Calculated properties

When Hg2WO4 (space group C2/c, #15) (gap: G0W0, wavelength: 589, thickness: 500) is calculated with DFT-r2SCAN, the calculated E_P at the smallest direct gap is 1.71 eV.

When ScMoO4 (space group Pbcn, #60) is calculated with r2SCAN+U, the calculated E_P at the smallest direct gap is 0.00 eV, the calculated optical absorption edge minus bandgap is 0.19 eV, the birefringence (λ = 589 nm) is 0.488 and the n at 589 nm is 2.39.

When Cd2GeTe4 (space group I-4, #82) is calculated with DFT-r2SCAN, the calculated E_P at the smallest direct gap is 4.01 eV.

When MgZnS2 (space group P-4m2, #115) is calculated with DFT-r2SCAN, the calculated E_P at the smallest direct gap is 10.14 eV.

We ran DFT-r2SCAN on Ga3AlO6 (space group P-1, #2) and found that its calculated E_P at the smallest direct gap is 2.50 eV.

When In2S3 (space group R-3c, #167) is calculated with r2SCAN+rVV10, the calculated E_P at the smallest direct gap is 2.77 eV.

We ran r2SCAN+U on Zn2V3O8 (space group P63mc) and found that its calculated E_P at the smallest direct gap is 0.14 eV, its calculated optical absorption edge minus bandgap is 0.01 eV, its birefringence (λ = 589 nm) is 0.266 and its n at 589 nm is 2.61.

When SrCaSi (space group Pnma) is calculated with DFT-r2SCAN, the calculated E_P at the smallest direct gap is 0.00 eV.

When Ga2SiTe (space group Pna21) (gap: HSE06, wavelength: 2000, thickness: 500) is calculated with DFT-r2SCAN, the calculated E_P at the smallest direct gap is 0.00 eV.

We ran r2SCAN+U on Cr8O21 (space group P-1, #2) and found that its calculated E_P at the smallest direct gap is 0.01 eV, its calculated optical absorption edge minus bandgap is 0.06 eV, its birefringence (λ = 589 nm) is 0.467 and its n at 589 nm is 2.88.

When AgCu6VMo5O24 (space group P1, #1) is calculated with r2SCAN+U, the calculated E_P at the smallest direct gap is 0.03 eV, the calculated optical absorption edge minus bandgap is 0.02 eV, the birefringence (λ = 589 nm) is 0.174 and the n at 589 nm is 2.42.

We ran DFT-r2SCAN on Hg3GeO4 (space group P1, #1) (gap: HSE06, wavelength: 589, thickness: 500) and found that its calculated E_P at the smallest direct gap is 0.51 eV.